Calculated properties

Calculations on a complex of a C atom occupying a N lattice site and a C atom occupying a N lattice site in β-Si3N4 in P6_3/m, No. 176 (charge -1, spin 1/2, on the N site with 3 Si at a mean 1.73 Å and the N site with 3 Si at a mean 1.73 Å, about C3h symmetry, nucleus: N with 3 Si at 1.73 to 1.76 Å, 2.94 Å from the atom with the most spin, mean of 6 alike) with hybrid DFT (HSE06) (remark: this charge is never the stable one) yield a principal component of A(¹⁴N) with the smallest absolute value of 1.33 MHz, a ¹⁴N A-tensor eigenvalue of intermediate magnitude of 1.37 MHz, a largest-magnitude principal component of the nitrogen-14 hyperfine interaction of 2.61 MHz and a core polarisation term of the ¹⁴N isotropic HFCC of -0.27 MHz.